DFT results

According to PBEsol on HSE06 geometries, the Be–Si complex (BeGa–SiGa) in β-Ga2O3 (charge +1, spin 1/2, on the Ga site with 4 O at a mean 1.84 Å and the Ga site with 4 O at a mean 1.84 Å, about Cs symmetry, nucleus: Ga with 4 O at 1.83 to 1.87 Å, 3.37 Å from the atom with the most spin, mean of 2 alike) (remark: the isotropic part lacks core polarization) has an isotropic ⁶⁹Ga hyperfine coupling a of -10.1 MHz and an axial ⁶⁹Ga hyperfine coupling b (A∥ = a + 2b) of 0.30 MHz.